Calculated properties

1. monoclinic CuAu$_{2}$FrSe$_{2}$ [C2/m, No. 12], +2% strain along the [010] axis, no transverse cell relaxation: DFT-r2SCAN total (electronic + ionic) dielectric constant 8
2. monoclinic Cu$_{4}$Ni [C2/m, No. 12]: DFT-HSE06 mean density of states in a window of roughly ±0.4 eV centred on E$_{F}$ 0.321 states/eV per atom
3. hexagonal SnSe$_{2}$ [P6$_{3}$/mmc, No. 194]: DFT (LDA) 589 nm reflectivity 36.07 %, 589 nm refractive index 2.110, 193 nm refractive index 0.876, Im(ñ) at 193 nm 2.259 [experiment: SnSe2 (P-3m1): refractive index = 2.88 (along c)]
4. monoclinic SrTlFCl$_{2}$ [P2$_{1}$/m, No. 11]: r²SCAN+rVV10 density 4.660 g/cm³, mean nearest-neighbor separation 2.611 Å, unit cell dimension a 7.273 Å, length of lattice vector b 4.414 Å, unit-cell edge length c 8.544 Å, angle β between the conventional lattice vectors a and c 97.20 degrees
5. orthorhombic SnSrBaS$_{4}$ [Ama2, No. 40]: DFT-PBEsol average high-frequency dielectric constant 5.424, directionally averaged long-wavelength refractive index 2.329
6. TlSbF4 [C2], -1% biaxial strain in the (001) plane: HSE06+BSE binding energy E$_{b}$ of the lowest-energy direct exciton 1.258 eV, energy of the first bright exciton 4.191 eV, BSE refractive index at 589 nm 1.889
7. orthorhombic Au$_{2}$Sr$_{2}$AsPO$_{8}$ [Amm2, No. 38]: DFT-r2SCAN (remark: without LO-TO splitting) highest Γ-point phonon frequency 1014 cm^-1
8. NaCa2PO [P4/mmm]: DFT-PBEsol elastic stiffness c13 18.67 GPa, elastic stiffness c33 144.8 GPa, elastic stiffness c44 40.23 GPa, Poisson's ratio (Voigt–Reuss–Hill average) 0.193, longitudinal acoustic velocity (polycrystalline average) 7.013 km s⁻¹, polycrystalline shear wave velocity 4.327 km s⁻¹
9. rhombohedral ordered GaAs$_{0.8}$Sb$_{0.2}$ [R3m, No. 160]: DFT-HSE06 calculated band-gap energy 0.4 eV
10. Cu2CrS4 [I-42m]: DFT-r2SCAN calculated band-gap energy 0.4 eV
11. tetragonal Al$_{6}$ZnCuLa$_{2}$ [P4mm, No. 99]: DFT-HSE06 volume per atom 20 Å³ per atom
12. tetragonal TiHfGe [I4/mmm, No. 139]: DFT-r2SCAN formation energy per atom -0.7 eV per atom